First-principles data

Ti2Rh (space group Cmcm); r²SCAN; (ρλ)_max (worst transport axis): 22.5 ×10⁻¹⁶ Ω m²; spin polarization of the current: -2 %
ZnGa3Al4 (space group Imm2); r²SCAN; (ρλ)_max (worst transport axis): 10.2 ×10⁻¹⁶ Ω m²
MgNiPt4Ga2 (space group P4/mmm); r²SCAN; (ρλ)_max (worst transport axis): 36.5 ×10⁻¹⁶ Ω m²
Sc4IrAu2 (space group R-3m); r²SCAN; (ρλ)_max (worst transport axis): 17.7 ×10⁻¹⁶ Ω m²
Sr2RhSn8 (space group P4/mmm); r²SCAN; (ρλ)_max (worst transport axis): 46.4 ×10⁻¹⁶ Ω m²
Sr4Pd3Bi8 (space group P-4m2); r2SCAN+rVV10; (ρλ)_max (worst transport axis): 120 ×10⁻¹⁶ Ω m²
La6Co2Ga (space group Immm); r²SCAN; (ρλ)_max (worst transport axis): 37.2 ×10⁻¹⁶ Ω m²
Sc2PdZn16 (space group R3m); r²SCAN; (ρλ)_max (worst transport axis): 21.5 ×10⁻¹⁶ Ω m²